[r²SCAN+rVV10] (101) surface of α-cristobalite SiO2 with a single-silanol density of 4.9 nm⁻², etch step (*NH)SiF3 + HF(g) → *NH2 + SiF4(g) (HF breaking the last Si-N back bond), cell area 1.63 nm² (remark: the reference surface relaxed to a lower form): slab valence band maximum (VBM) including surface states, relative to vacuum, before reaction = -7.88 eV, lowest unoccupied level of the slab relative to the vacuum level before reaction = -1.61 eV, top of the slab's occupied states relative to vacuum at the end of the step, with any evolved gas removed = -6.72 eV, bottom of the slab's unoccupied states relative to vacuum at the end of the step, with any evolved gas removed = -1.44 eV